Simulation summary

With transition-state theory on HSE06-D3(BJ)//r²SCAN+rVV10, we obtain for the reaction [C5H7O2]* + MoF6 → F* + [C5H7O2]MoF5* at a full inhibitor layer of acetylacetone (enol) (bound by Hacac → C5H7O2* + H*; 0.7 per nm²) on a-SiO2 (4.1 OH/nm²) (1.45 nm² supercell, gas pressure 10 Pa) (remark: not checked against measurements; an unconfirmed saddle; one patch of a glass that a learned potential made; the slab has a lower form; with estimated vibrations) a log10 of the surface reaction rate constant relative to the adsorbed state, k in s⁻¹, T = 400 °C of 3.3.